Compound & Space group & Case & Functional & Remark & Result \\
\hline
InGa$_2$AlAs$_4$ & Pmm2, No. 25 & $\mathrm{Fe_{Ga}}$ (site 1 of 2), on 1 of 8 sublattice sites & PBEsol & doubtful: the moment doesn't fit the electron count, so bands are partly filled on this k-mesh & total spin moment per cell 4.185 μ_B; max. atomic spin moment m$_s$ 3.018 μ_B \\
wurtzite-stannite CZGS & - & Co substitutional on Cu, 25% Co & rev-vdW-DF2+U & - & total spin moment per cell 2 μ_B; max. atomic spin moment m$_s$ 1.900 μ_B \\
scheelite-type ScVO4 & I41/a & Ni substituting for Sc, 1 in 10 & PBEsol & - & total spin moment per cell 1 μ_B; max. atomic spin moment m$_s$ 0.728 μ_B \\
cubic BaF$_2$ & Fm-3m, No. 225 & $\mathrm{Lu_{Ba}}$, on 1 of 8 sublattice sites & HLE17 & - & total spin moment per cell 1 μ_B; max. atomic spin moment m$_s$ 0.019 μ_B \\
ε-InSe & P-6m2 & Cl substituting for Se (site 1 of 2), 1 in 16 & r2SCAN+D3(BJ) & doubtful: the moment doesn't fit the electron count, so bands are partly filled on this k-mesh & total spin moment per cell 0.557 μ_B; max. atomic spin moment m$_s$ 0.052 μ_B \\
Rb$_2$InBiBr$_6$ & R3, No. 146 & $\mathrm{Ba_{Rb}}$ (site 1 of 2), on 1 of 6 sublattice sites & PBEsol+SOC & doubtful & total spin moment per cell 0.386 μ_B; max. atomic spin moment m$_s$ 0.130 μ_B; highest atom-resolved orbital moment m$_L$ in absolute value 0.174 μ_B \\
HfTiV$_2$Se$_8$ & - & $\mathrm{Vac_{Se}}^{0}$ (next to 2 Hf and 1 V) in a sheet, 36 atoms/cell & HSE06 & doubtful & total spin moment per cell 8.001 μ_B \\
Hg7STe6 & I-4m2 & Au substituting for Hg (site 4 of 4), 1 in 14 & BEEF-vdW & doubtful & total spin moment per cell 0.330 μ_B; max. atomic spin moment m$_s$ 0.043 μ_B \\
Li$_2$PdTeO$_6$ & R3, No. 146 & $\mathrm{Sb_{Te}}$, on 1 of 4 sublattice sites & LDA & doubtful: the moment doesn't fit the electron count, so bands are partly filled on this k-mesh & total spin moment per cell 0.832 μ_B; max. atomic spin moment m$_s$ 0.070 μ_B \\
post-perovskite MgSiO$_3$ & - & $\mathrm{Cr_{Si}}$, on 1 of 12 sublattice sites & PBEsol & - & total spin moment per cell 2 μ_B; max. atomic spin moment m$_s$ 1.725 μ_B \\
zinc-blende ZnTe & - & $\mathrm{Mn_{Zn}}$, on 1 of 16 sublattice sites & r2SCAN & - & total spin moment per cell 5 μ_B; max. atomic spin moment m$_s$ 4.482 μ_B \\
CuSO$_4$ & - & $\mathrm{V_{O}}^{0}$ (2-fold site) in a sheet, 24 atoms/cell & LDA & - & total spin moment per cell 0.000 μ_B; max. atomic spin moment m$_s$ 0.000 μ_B \\
wolframite-type ScNbO$_4$ & - & $\mathrm{K_{Sc}}$, on 1 of 8 sublattice sites & MS-PBEl & - & total spin moment per cell 1.999 μ_B; max. atomic spin moment m$_s$ 0.428 μ_B \\
Ba₂LaRuO₆ & P-1 & Se(O) defect (site 3 of 3), 1 in 24 & r2SCAN+D3(BJ)-ATM & not the ground state & total spin moment per cell 12 μ_B; max. atomic spin moment m$_s$ 1.806 μ_B \\
wolframite-type MgMoO$_4$ & - & $\mathrm{Bi_{Mo}}$, on 1 of 4 sublattice sites & HLE17 & - & total spin moment per cell 1 μ_B; max. atomic spin moment m$_s$ 0.333 μ_B \\
Sr$_2$SnF$_8$ & C2/m, No. 12 & $\mathrm{Nb_{Sn}}$, on 1 of 4 sublattice sites & PBEsol & - & total spin moment per cell 1 μ_B \\
SrN$_6$ & Fddd, No. 70 & $\mathrm{V_{N}}^{0}$ (2-fold site), 56 atoms/cell & vdW-DF-cx & - & total spin moment per cell 1 μ_B; max. atomic spin moment m$_s$ 0.389 μ_B \\
LiCd2AlSe4 & I-4 & Ni substituting for Al, 1 in 5 & r2SCAN & - & total spin moment per cell 3 μ_B; max. atomic spin moment m$_s$ 1.538 μ_B \\
Fe$_2$Pd$_9$Ni & P4/mmm, No. 123 & $\mathrm{V_{Fe}}^{0}$, 48 atoms/cell & r2SCAN & doubtful & total spin moment per cell 39.84 μ_B \\
Mn$_2$CoAl & F-43m, No. 216 & $\mathrm{W_{Co}}$, 25% W doping & BEEF-vdW & doubtful: the moment doesn't fit the electron count, so bands are partly filled on this k-mesh & total spin moment per cell 24.12 μ_B; max. atomic spin moment m$_s$ 3.011 μ_B \\
orthorhombic perovskite BaTiO$_3$ & - & $\mathrm{Cd_{Ti}}$, 8.33% Cd doping & r2SCAN & doubtful & total spin moment per cell 1.989 μ_B \\
Mg$_3$V$_2$O$_8$ & Cmce, No. 64 & $\mathrm{Te_{Mg}}$ (site 2 of 2), on 1 of 6 sublattice sites & HLE17 & - & total spin moment per cell 1.995 μ_B; max. atomic spin moment m$_s$ 0.931 μ_B \\
In$_2$CrMnO$_6$ & P1, No. 1 & $\mathrm{P_{O}}$ (site 4 of 6), on 1 of 18 sublattice sites & LDA & - & total spin moment per cell 20 μ_B; max. atomic spin moment m$_s$ 3.943 μ_B \\
NiTl2OsO6 & Fm-3m & Cr substituting for Ni, 1 in 4 & r2SCAN+rVV10 & not the ground state; doubtful & total spin moment per cell 10 μ_B \\
CrPt$_6$Sb & P4/mmm, No. 123 & $\mathrm{V_{Sb}}^{0}$, 32 atoms/cell & HISS & doubtful & total spin moment per cell 20.13 μ_B \\
cristobalite-like GeSe2 & I-42d & Rh substituting for Ge, 1 in 10 & EV93 & - & total spin moment per cell 0.997 μ_B; max. atomic spin moment m$_s$ 0.417 μ_B \\
tetragonal YNbO4 & I41/a & Te substituting for Nb, 25% Te & B3LYP & - & total spin moment per cell 1 μ_B \\
tavorite-type VPO$_4$F & - & $\mathrm{Fe_{V}}$, on 1 of 4 sublattice sites & Hartree-Fock & - & total spin moment per cell 7 μ_B; max. atomic spin moment m$_s$ 4.679 μ_B \\
RbCl & R3m, No. 160 & $\mathrm{Se_{Cl}}$ (site 2 of 2), on 1 of 14 sublattice sites & PBEsol+SOC & doubtful: the moment doesn't fit the electron count, so bands are partly filled on this k-mesh & total spin moment per cell 0.792 μ_B; max. atomic spin moment m$_s$ 0.379 μ_B; highest atom-resolved orbital moment m$_L$ in absolute value 0.049 μ_B \\
3R-CuAlO$_2$ & - & $\mathrm{Cr_{Al}}$, on 1 of 16 sublattice sites & r2SCAN & - & total spin moment per cell 3 μ_B; max. atomic spin moment m$_s$ 2.562 μ_B \\
Al2BP2As & P3m1 & neutral As vacancy, 54-atom cell & PBEsol & doubtful: the moment doesn't fit the electron count, so bands are partly filled on this k-mesh & total spin moment per cell 0.776 μ_B; max. atomic spin moment m$_s$ 0.083 μ_B \\
In$_2$NAs & P1, No. 1 & $\mathrm{V_{In}}^{0}$ (site 6 of 6), 24 atoms/cell & r2SCAN & doubtful: the moment doesn't fit the electron count, so bands are partly filled on this k-mesh & total spin moment per cell 2.333 μ_B; max. atomic spin moment m$_s$ 0.644 μ_B \\